4H-SiC (P63mc), interstitial Mg / DD-RSH-CAM / distance from the Mg atom to its nearest neighbour, C (charge +2) 2.02 Å
C (Fd3̄m), Mgᵢ center / DD-RSH-CAM (remark: this charge state isn't settled) / distance from the Mg atom to its nearest neighbour, C (charge -1) 1.82 Å / distance from the Mg atom to its nearest neighbour, C (charge -2) 1.81 Å